| formula | functional | remark | result |
|---|---|---|---|
| a-Al0.54K0.25Si0.16Sr0.05O1.31 | r2SCAN+rVV10 | a learned potential made the glass | density (d) 2.588 g cm⁻³; modulus of elasticity in tension 60.8 GPa; average cation coordination number 4.94; avg. bond length 2.209 Å; energy of formation ΔEf -3.01 eV per atom |
| amorphous Zr95Ti5 oxide | r2SCAN+rVV10 | a learned potential made the glass | density (d) 5.604 g cm⁻³; modulus of elasticity in tension 149 GPa; average cation coordination number 6.77; avg. bond length 2.139 Å; energy of formation ΔEf -3.66 eV per atom |
| a-Si0.81Al0.19Ox | r2SCAN+rVV10 | a learned potential made the glass | density (d) 2.299 g cm⁻³; modulus of elasticity in tension 73.9 GPa; average cation coordination number 4.00; avg. bond length 1.640 Å; energy of formation ΔEf -2.99 eV per atom |
| a-Ga0.49Si0.29In0.22O1.65 | r2SCAN+rVV10 | a learned potential made the glass | density (d) 4.613 g cm⁻³; modulus of elasticity in tension 93.9 GPa; average cation coordination number 4.61; avg. bond length 1.900 Å; energy of formation ΔEf -2.24 eV per atom |
| Fe0.65Ta0.19B0.16 metallic glass | DFT-r2SCAN | a learned potential made the glass | density (d) 10.11 g cm⁻³; average coordination number 12.2; avg. bond length 2.575 Å; energy of formation ΔEf 0.0363 eV per atom |
| amorphous In63Mg26Sn11 oxide | r2SCAN+rVV10 | a learned potential made the glass | density (d) 6.065 g cm⁻³; modulus of elasticity in tension 115 GPa; average cation coordination number 5.44; avg. bond length 2.116 Å; energy of formation ΔEf -2.02 eV per atom |
| amorphous As27Ga10Ge8S55 | a learned potential | - | mass per unit volume 3.195 g cm⁻³; total atomic number density 37.99 atoms/nm³; average coordination number 2.681 |
| a-AlLaOx (Al:La = 59:41) | r2SCAN+rVV10 | a learned potential made the glass | density (d) 4.676 g cm⁻³; modulus of elasticity in tension 101 GPa; average cation coordination number 5.40; avg. bond length 2.174 Å; energy of formation ΔEf -3.47 eV per atom |
| a-Hf0.87Y0.13Ox | r2SCAN+rVV10 | a learned potential made the glass | density (d) 9.056 g cm⁻³; modulus of elasticity in tension 158 GPa; average cation coordination number 6.53; avg. bond length 2.136 Å; energy of formation ΔEf -3.76 eV per atom |
| a-Zr0.67Ta0.33O2.17 | r2SCAN+rVV10 | a learned potential made the glass | density (d) 6.445 g cm⁻³; modulus of elasticity in tension 126 GPa; average cation coordination number 6.29; avg. bond length 2.089 Å; energy of formation ΔEf -3.43 eV per atom |
| a-Ta0.78Zr0.12Hf0.1Ox | r2SCAN+rVV10 | a learned potential made the glass | density (d) 7.487 g cm⁻³; modulus of elasticity in tension 96.9 GPa; average cation coordination number 5.85; avg. bond length 1.997 Å; energy of formation ΔEf -3.16 eV per atom |
| amorphous indium gallium zinc oxide (Ga/(In+Ga+Zn) = 0.33, Zn/(In+Ga+Zn) = 0.12) | r2SCAN+rVV10 | a learned potential made the glass | density (d) 6.253 g cm⁻³; modulus of elasticity in tension 108 GPa; average cation coordination number 5.14; avg. bond length 2.067 Å; energy of formation ΔEf -1.84 eV per atom |